PBEsol on HSE06 geometries predicts that the La_Hf–Si_Hf complex in monoclinic HfO2 (charge 0, spin 1/2, about C1 symmetry, nucleus: Hf with 7 O at 2.04 to 2.23 Å, 2.17 Å from the atom with the most spin) (remark: a lower, rearranged state exists; the isotropic part lacks core polarization) has a ¹⁷⁷Hf isotropic hyperfine parameter a_iso of -8.58 MHz and a ¹⁷⁷Hf dipolar HFC A_dip (A∥ = A_iso + 2A_dip) of -0.40 MHz.